{"compound": "oxygen vacancy near the a-Al2O3/β-Ga2O3(-201) interface", "system": "1.1 Å into the amorphous Al2O3 from interface 1, at a site bonded to 3 Al, Fermi level at the VBM of β-Ga2O3, against O2 molecules", "method": "HISS", "remark": "one site in one model; not converged with the cell's size; a lower structure may be missing; not checked against measurements", "formation energy (charge +2) [eV]": -1.62}
{"compound": "rs-Zn0.67Mg0.33O with 4.17 cation% Sr", "system": "zero stress, one Zn30Mg16Sr2O48 special quasirandom structure (SQS)", "method": "LDA", "remark": "not checked against measurements", "lattice constant a [Å]": 4.238}
{"compound": "interstitial Ir in amorphous Ga2O3", "system": "charge state 0, averaged over the lowest-energy site in each cell", "method": "r²SCAN+rVV10 on r²SCAN geometries", "remark": "not checked against measurements; a learned potential made the glass; charge or spin leaves the guest in some cells", "solution energy (against bulk Ir) [eV]": 2.88, "solution energy (against a free Ir atom) [eV]": -4.69}
{"compound": "In-Ga-Zn oxide (amorphous, 4:1:1 metal atomic ratio)", "system": "O atom (of a hydroxyl; neighbours In at 2.11 Å (which has 6 O), In at 2.29 Å (6 O), In at 2.38 Å (6 O); H at 0.980 Å; 0.98 Å from the defect) at interstitial H (charge +1; as a hydroxyl; nearest metals In at 2.4 Å, In at 2.6 Å, In at 2.7 Å, Ga at 2.8 Å and Ga at 2.8 Å)", "method": "r²SCAN ΔSCF", "remark": "a learned potential made the glass; includes a lasting rearrangement of the glass; without the cell's charged background, about 0.2 eV higher per unit of positive charge", "core-level O 1s binding-energy shift (relative to its element's mean in the defect-free film) [eV]": 1.14}
{"compound": "protonolysis reaction Pt(CH3)2(CO)2(g) + HCOOH(g) → Pt(HCOO)(CH3)(CO)2(g) + CH4(g)", "method": "ωB97X-D3(BJ)", "reaction entropy at 298 K and 1 bar [J/(mol K)]": -39.1, "zero-point contribution to the reaction enthalpy [kJ/mol]": -3.2}
{"compound": "tungstenite (WS2)", "space_group": "P6_3/mmc, No. 194", "system": "defect pair of C at the S position and C at the S position, 2H polytype, at the measured lattice, charge -1, D3h symmetry, local vibrational mode: the 3rd highest of 5, shared by the defect's C and C", "method": "r2SCAN", "share of the mode's kinetic energy (on the other of the defect's two C)": 0.48, "share of the mode's kinetic energy (on one of the defect's two C)": 0.48, "angle of the motion from the c axis (for the other of the defect's two C) [degrees]": 2}
{"compound": "a-In-Zn-O (cation ratio In:Zn = 1:5)", "system": "O atom (bonded to 2 In and 2 Zn; 3.12 Å from the defect) at an O vacancy holding one H (charge -1; as H on metal; the missing O was bonded to 1 In and 3 Zn; nearest metals Zn at 1.8 Å, Zn at 2.0 Å, Zn at 2.2 Å, In at 2.7 Å and Zn at 3.0 Å)", "method": "LAK on r²SCAN geometries", "remark": "such values missed their lab check; a learned potential made the glass; it may ionize in a larger cell; metals trap two of the electrons, and in HSE06 such forms are almost never as stable as charge +1; includes a lasting rearrangement of the glass", "quadrupole coupling C_Q of ¹⁷O [MHz]": 2.30}
{"compound": "Si", "system": "substitutional Ti", "experiment": "Si (Fd-3m): defect level above the valence band 0.26 eV (for Ti, acceptor), defect level below the conduction band 0.09 eV (single crystal, for Ti, acceptor, -/0, DLTS)", "method": "DD-RSH-CAM", "remark": "less sure for a partly filled d or f shell; this method missed its lab check", "transition level above valence band (0/-1) [eV]": 0.88, "transition level below conduction band (0/-1) [eV]": 0.20}